With r2SCAN+rVV10, we obtain for TaSb (P4/nmm, #129) a states at the Fermi level of 0.25 per eV per atom.

With DFT-r2SCAN, we obtain for ScMgPd (P-62m, #189) a states at the Fermi level of 0.83 per eV per atom.

With DFT-r2SCAN, we obtain for Hf6Co5Rh (C2/m) a states at the Fermi level of 0.47 per eV per atom.

With DFT-r2SCAN, we obtain for Au2ZnGa (C2/c, #15) a states at the Fermi level of 0.27 per eV per atom.

Calculations on D03 LaMg3 with DFT-r2SCAN yield a states at the Fermi level of 0.47 per eV per atom.

With DFT-r2SCAN, we obtain for B2 TiOs (Pm-3m) a states at the Fermi level of 0.16 per eV per atom.

Calculations on CaEu2AsCl3 (P4/mmm, #123) with r2SCAN+rVV10 yield a states at the Fermi level of 0.061 per eV per atom.

Calculations on NiIr (R-3m, #166) with DFT-r2SCAN yield a states at the Fermi level of 1.10 per eV per atom.

Calculations on Ti4GaC2P (P-6m2, #187) with DFT-r2SCAN yield a states at the Fermi level of 0.50 per eV per atom.

With DFT-r2SCAN, we obtain for La2MgIr4Sb3 (P-4m2, #115) a states at the Fermi level of 0.41 per eV per atom.

With DFT-r2SCAN, we obtain for Ta4NbIn (C2/m, #12) a states at the Fermi level of 0.69 per eV per atom.

With DFT-r2SCAN, we obtain for Sc9MgZr2 (P4/mmm, #123) a states at the Fermi level of 1.12 per eV per atom.